PBEsol predicts that monoclinic NaNiO₂ (100) (slab thickness = 10.0 Å) has a magnetic moment of 0.25 μB per atom. PBEsol predicts that CsMn₂P₂ (I4/mmm, no. 139) has a magnetic moment of 0.71 μB per atom. PBEsol gives the (101) surface of Co2B (I4/mcm) (7.9 Å film) a magnetic moment of 0.73 μB per atom. PBE predicts that CrFeTe2 (P-3m1) has a magnetic moment of 1.02 μB per atom. PBEsol predicts that Pd₃IrCo₆ (Pm, no. 6) (remark: doubtful) has a magnetic moment of 1.17 μB per atom. r2SCAN+rVV10 predicts that a sheet of H2CoO2 (P-3m1) (2 layers) has a magnetic moment of 0.60 μB per atom. PBEsol gives W₂MoCrN₄ (010) (Cm, no. 8) (slab thickness = 7.1 Å) a magnetic moment of 0.09 μB per atom. AM05 predicts that TiFe₃Co₂ (100) (Cmmm, no. 65) (slab thickness = 8.0 Å) (remark: doubtful) has a magnetic moment of 1.61 μB per atom.